Simulation summary

Calculations on a N-for-As substitution (N_As) in zinc-blende InAs (space group F-43m) (neutral charge state) with PBEsol (remark: the host's gap nearly or wholly closes in this functional) yield a N–In bond-stretching stiffness for each of the 4 In atoms closest to N of 4.3 eV/Å².